- CaAl [Cmcm]: r2SCAN meta-GGA DOS(EF) 0.44 per eV per atom
- orthorhombic La3As2O [Pnma]: r²SCAN+rVV10 DOS(EF) 0.53 per eV per atom
- Ni23B6 [Fm-3m]: r2SCAN meta-GGA DOS(EF) 0.74 per eV per atom
- tetragonal CuZn8 [I4/mmm]: r2SCAN meta-GGA DOS(EF) 0.29 per eV per atom
- hexagonal NaHg2 [P6/mmm]: r2SCAN meta-GGA DOS(EF) 0.32 per eV per atom
- hexagonal CuTi4N2S [P-6m2]: r2SCAN meta-GGA DOS(EF) 0.60 per eV per atom
- tetragonal Zn5Ga4 [I4/mmm]: r2SCAN meta-GGA DOS(EF) 0.35 per eV per atom
- monoclinic ordered CoAs0.25P0.75 [Pm]: r2SCAN meta-GGA DOS(EF) 0.30 per eV per atom